Simulation summary

| Formula | Theory | Remark | Al-I distance in the transition state (breaking bond) [Å] | Net Bader charge on the adsorbate in the transition state [e] | Zero-point correction to the forward barrier [eV] |
|---|---|---|---|---|---|
| cleavage of iodine from surface-bound AlClI, with AlCl and I both staying adsorbed, on θ-CuAl<sub>2</sub>(001) terminated by aluminum | rev-vdW-DF2 | the saddle has no imaginary mode on a rigid slab | 4.01 | -0.60 | -0.01 |